Calculated properties

We ran r2SCAN on alpha-Dy (remark: 4f moments left out) and found that its magnetization M is 0.6 Bohr magnetons per atom. When it is measured, the saturation moment per atom is 10.2 μB (0 K).
We ran r2SCAN on scheelite-type MoPbO4 and found that its cell parameter a is 5.455 Å and its lattice constant c is 12.067 Å. Measurements on MoPbO4 (I41/a) find a = 5.435, c = 12.11 Å (wulfenite).